Q: What does HSE06 give for SnGe2STe2 in P-3m1 (at 2 GPa)?
A: The calculated Eg is 0.00 eV.

In the lab, YAl3B4O12 (R32) at ambient pressure shows a refractive index of 1.7553 (at 1064 nm, in the basal plane).
Task: estimate the HSE06+BSE result for YAB (YAl3B4O12) in R32 (at 8 GPa).
Answer: binding energy of the first direct exciton 1.392 eV, lowest optically allowed excitonic transition energy 6.492 eV and n(589 nm) with excitonic effects 1.821

Q: What does PBEsol give for Al8 W1 in I4/mmm?
A: The density of states N(E) averaged over approximately EF ± 0.2 eV is 0.490 states/eV per atom.

When NiF2 (rutile, P42/mnm) is measured, the ordered moment is 2 μB (for Ni).
Task: estimate the r2SCAN+rVV10 result for PdF2-type nickel fluoride in Pa3̄ (moments aligned in the same direction).
Answer: maximum atom-resolved spin moment 1.776 μB

Q: What does PBEsol give for FeCo2Ga in Fm-3m?
A: The density of states N(E) averaged over approximately EF ± 0.2 eV is 0.292 states/eV per atom, the average Fermi velocity is 5.826 10⁵ m/s, the spin polarization near EF is 48.39 % and the maximum atom-resolved spin moment is 2.720 μB.

Q: What does revTPSS give for YIr2Si2 in P4/nmm?
A: The density of states N(E) averaged over approximately EF ± 0.2 eV is 0.502 states/eV per atom.

Q: What does PBEsol give for Co1 Cu1 Ti1 in I4mm (+2.4% (001) biaxial strain)?
A: The calculated Eg is 0.00 eV.

Task: estimate the HSE06+D3 result for C₈H₈N₄O₂ in P2₁/c (at 1.5 GPa).
Answer: calculated Eg (direct) 5.638 eV